Computed values

The (110) surface of Fr2NbBr6 (Fm-3m) (15.2 Å film) was studied in DFT (r2SCAN), where its E$_{surf}$ equals 0.11 J m⁻². Within DFT (r2SCAN), BaCaCdPAs (100) (Cmc2$_{1}$) (8.7 Å film) is found to have an EA of 2.69 eV.